Simulation summary

With r2SCAN+U, we obtain for GaCrF6 (R-3) an effective mass of electrons in the (001) plane of 2.8 m0 and an electron effective mass along c of 1.8 m0. Calculations on C2Cs2Pd (P-3m1, no. 164) with r2SCAN meta-GGA yield an effective mass of electrons in the (001) plane of 1.2 m0 and an electron effective mass along c of 0.26 m0. With r2SCAN+rVV10, we obtain for C4H3N5O3 (P2_1/c, no. 14) an electron m* (∥ b) of 4.8 m0, an effective electron mass at 7° to the a direction of 8.0 m0 and an effective mass of electrons at an angle of 7° to the normal of the ab plane of 37 m0. Calculations on S4SeTe2Y4 (C2/m, no. 12) with r2SCAN+rVV10 yield an effective mass of electrons in the [10−1] direction of 0.22 m0, an electron m* (∥ b) of 2.8 m0 and an effective mass of electrons in the [101] direction of 4.2 m0. With r2SCAN+U+rVV10, we obtain for iron(III) bromide (R-3, no. 148) an effective mass of electrons in the (001) plane of 3.9 m0. With r2SCAN meta-GGA, we obtain for FHoO4S (Pnma, no. 62) an electron effective mass along c of 0.95 m0, an electron effective mass along a of 1.3 m0 and an electron m* (∥ b) of 2.6 m0. With r2SCAN meta-GGA, we obtain for BiCl4La3O4 (Amm2, no. 38) an electron effective mass along a of 1.3 m0, an electron m* (∥ b) of 1.5 m0 and an electron effective mass along c of 4.8 m0. With r2SCAN+rVV10, we obtain for K3Sc3HfSe8 (R-3m) an effective mass of electrons in the (001) plane of 0.62 m0 and an electron effective mass along c of 1.6 m0. Calculations on KLiZrS3 (P21/m) with r2SCAN meta-GGA yield an electron m* (∥ b) of 0.42 m0 and an electron effective mass along a of 2.7 m0. With r2SCAN+rVV10, we obtain for Br2I2Li2Mg (Cmmm, no. 65) an electron effective mass along a of 0.43 m0, an electron effective mass along c of 0.45 m0 and an electron m* (∥ b) of 0.48 m0. Calculations on KS2Sm (R-3m, no. 166) with r2SCAN+rVV10 yield an effective mass of electrons in the (001) plane of 0.50 m0 and an electron effective mass along c of 0.72 m0. Calculations on Ag4Br3Cl (Pmmn, no. 59) with r2SCAN+rVV10 yield an electron effective mass along c of 0.24 m0, an electron m* (∥ b) of 0.25 m0 and an electron effective mass along a of 0.29 m0. Calculations on strontium thiocyanate (C2/c, no. 15) with r2SCAN meta-GGA yield an electron m* (∥ b) of 1.1 m0, an effective electron mass at 17° to the a direction of 3.5 m0 and an effective mass of electrons at an angle of 17° to the normal of the ab plane of 6.1 m0. With r2SCAN+rVV10, we obtain for AuBr4Ca (P2_1/c, no. 14) an electron effective mass at 30° from [101] of 4.4 m0, an electron m* (∥ b) of 17 m0 and an electron effective mass at 12° from [10−1] of 22 m0. Calculations on SrZnCmRuO6 (Pc, no. 7) with r2SCAN meta-GGA yield an electron m* (∥ b) of 1.9 m0, an effective electron mass at 3° to the c direction of 4.4 m0 and a m_e* (3° from a*) of 38 m0. Calculations on Mn2Se8Zr3 (C2/m, no. 12) with r2SCAN+rVV10 yield an electron m* (∥ b) of 0.27 m0, an effective mass of electrons at an angle of 28° to the normal of the ab plane of 0.50 m0 and an electron effective mass at 6° from [10−1] of 2.4 m0. Calculations on HfSe3Tl2 (P2_1/m, no. 11) with r2SCAN+rVV10 yield an electron m* (∥ b) of 0.31 m0, an effective mass of electrons in the [10−1] direction of 1.9 m0 and an electron effective mass at 14° from [101] of 8.9 m0. Calculations on BaMgSnS4 (Fdd2) with r2SCAN+rVV10 yield an electron effective mass along c of 0.58 m0, an electron effective mass along a of 0.89 m0 and an electron m* (∥ b) of 0.90 m0. With r2SCAN meta-GGA, we obtain for NaSb(SO4)2 (C2/m) an electron m* (∥ b) of 0.81 m0, an effective mass of electrons at an angle of 3° to the normal of the ab plane of 3.4 m0 and an effective electron mass at 3° to the a direction of 5.3 m0. With r2SCAN meta-GGA, we obtain for Ag3NbO4 (C2/c, no. 15) an electron effective mass at 3° from [101] of 1.1 m0, an effective mass of electrons in the [10−1] direction of 2.4 m0 and an electron m* (∥ b) of 3.0 m0. Calculations on ilmenite-type magnesium metastannate with r2SCAN meta-GGA yield an effective mass of electrons in the (001) plane of 0.32 m0 and an electron effective mass along c of 0.34 m0. Calculations on FeI12Y7 (R-3, no. 148) with r2SCAN+rVV10 yield an effective mass of electrons in the (001) plane of 4.8 m0 and an electron effective mass along c of 0.90 m0. Calculations on C3H5ClCu2N4S (C2/c, no. 15) with r2SCAN+rVV10 yield an effective electron mass at 9° to the c direction of 14 m0, a m_e* (9° from a*) of 23 m0 and an electron m* (∥ b) of 31 m0. Calculations on MnIn6Cl8 (R-3) with r2SCAN+U+rVV10 yield an effective mass of electrons in the (001) plane of 1.9 m0 and an electron effective mass along c of 1.2 m0. With r2SCAN meta-GGA, we obtain for K2LiO12Pu3 (R-3m, no. 166) an effective mass of electrons in the (001) plane of 1.7 m0. Calculations on C4H9CuNO3 (P21/c) with r2SCAN+rVV10 yield an effective electron mass at 3° to the c direction of 22 m0. With r2SCAN+rVV10, we obtain for C19H15BrN2O (P-1, no. 2) an effective mass of electrons at an angle of 12° to the normal of the ab plane of 1.8 m0, an electron effective mass at 17° from the b axis of 22 m0 and an effective electron mass at 5° to the a direction of 23 m0. With r2SCAN meta-GGA, we obtain for F6K2PdTl (C2/m, no. 12) an electron effective mass along c of 1.1 m0 and an electron m* (∥ b) of 2.7 m0. Calculations on BaCo4HoO7 (Cmc2_1, no. 36) with r2SCAN+U yield an electron effective mass along a of 8.2 m0 and an electron effective mass along c of 15 m0. Calculations on C8H20Br2N2 (P21/c) with r2SCAN+rVV10 yield an electron m* (∥ b) of 0.72 m0, an electron effective mass at 9° from [101] of 1.1 m0 and an electron effective mass at 25° from [10−1] of 7.2 m0. Calculations on Al2Cs2O9P2 (P-1, no. 2) with r2SCAN meta-GGA yield a m_e* at 10° from the (010) plane normal of 0.43 m0, an electron effective mass at 11° from [10−1] of 0.48 m0 and a m_e* (33° from a*) of 0.49 m0. Calculations on BeGeLi2Se4 (I-4, no. 82) with r2SCAN meta-GGA yield an effective mass of electrons in the (001) plane of 0.94 m0 and an electron effective mass along c of 0.60 m0.